Crystal & Theory & N–H internuclear separation for the new bond in the second-listed product [angstrom] & N-H Mayer BO (bond formed, product 2) & N Hirshfeld charge (product 2) [e] \\
\hline
Si(CH₂)(CH₃)₃ + NH₃ abstraction channel of the gas-phase Si(CH₃)₄ + NH₂ reaction & ωB97X-D3(BJ) & 1.01 & 1.00 & -0.33 \\